Calculations on a sheet of HgPtCl6 (C2/m) (2 layers) with HISS yield a theoretical smallest direct gap of 3.182 eV.

Calculations on Hf8InGaC4Te2 (Imm2) with N12 (remark: doubtful: it includes the strain energy of another functional's geometry) yield an energy of mixing from Hf4GaC2Te and Hf4InC2Te in the P-6m2 structure of 5.779 meV/atom.

With vdW-DF, we obtain for D022 NbPd3 a density of states within about 0.4 eV of the Fermi level of 0.533 states/eV per atom.

Calculations on a neutral Hf-on-Co antisite in ScHfCo2 (P4/mmm) (32-atom cell, from the pure elements) with GGA-PBEsol yield a defect formation energy of 2.8 eV.

Calculations on Si on the C site (SiC) (site 3 of 4) in Hf2TiC3 (#164) (1 in 24) with r2SCAN+SOC yield a density of states within about 0.4 eV of the Fermi level of 0.151 states/eV per atom.

With r²SCAN, we obtain for Hf2GeN (#194) a density of states within about 0.2 eV of the Fermi level of 0.334 states/eV per atom.

Calculations on the Pb4GeTe5 (11-20) surface (#166) (4.5 Å film) with HLE16 yield an ionization potential of 5.8 eV.

Calculations on the BeCdSSe (11-20) surface (#156) (9.5 Å film) with mTASK yield an ionization potential of 5.6 eV.

Calculations on Hf2CuZn6 (#164) with HSE06 (remark: doubtful: it includes the strain energy of another functional's geometry) yield an energy of formation of -0.1 eV per atom.

Calculations on a neutral vacant In site (VIn) (site 1 of 2) in In2Ga6N7As (#156) (48-atom cell) with WC (remark: doubtful: the moment doesn't fit the electron count, so bands are partly filled on this k-mesh) yield a net spin moment of the cell of 1.789 μB and a largest spin moment on one atom of 0.216 μB.

Calculations on the Co4PdNi (11-20) surface (#156) (3.8 Å film) with r²SCAN yield a work function of 4.5 eV.

Calculations on the Pt2Cu (0001) surface (#166) (13.2 Å film) with BEEF-vdW yield a density of states within about 0.2 eV of the Fermi level of 0.986 states/eV per atom.